Computed values

1. TaNb3Se8 (space group P2/m): SCAN theoretical energy band gap 0.00 eV
2. lithium indate (space group #65): PBEsol electron effective mass 0.27 m_0
3. ordered Sb₂.₅PAs₂.₅Al (space group #160): LDA E_form 0.08 eV atom⁻¹
4. ordered Sc₀.₄Ga₀.₂Al₀.₄N (space group #12): PBE electron effective mass 0.47 m_0
5. CuAu-ordered Ga2AsSb (space group P-4m2), +0.5% uniaxial strain along [001]: CHGNet 0.3.0+D3(BJ) (machine-learned potential) atomic volume 25.2 Å^3/atom
6. Pb₃GeSe₄ (space group #123): GFN1-xTB (tight binding) softest optical mode frequency at q = 0 (negative if unstable) -202.0 cm^-1
7. 3C-aluminium nitride: GW (G0W0@PBE) theoretical energy band gap 4.74 eV [experiment: band gap 5.4 eV (zincblende, indirect)]
8. HfTi₂Nb₃N₆ (space group #12): r²SCAN (remark: doubtful: it includes the strain energy of another functional's geometry) E_form -1.53 eV atom⁻¹
9. Li2MgGeO4 (space group C2/m): PBEsol+D3(BJ) E_form -2.28 eV atom⁻¹
10. WTi₂VO₈ (space group #47), uniaxial strain ε = -0.5% along [100]: PW91 net magnetic moment μ 0.17 μB per atom
11. ZnAl2O4 spinel (space group Fd-3m), +1.2% biaxial strain in the (001) plane: LDA electron effective mass 0.35 m_0
12. IrCo₂Ni (space group #123): WC DOS within ~0.2 eV of E_F 1.533 states/eV per atom, average Fermi velocity 2.577 10⁵ m/s, spin polarization ratio near the Fermi energy -33.68 %, largest local spin magnetic moment μ_spin 1.538 μ_B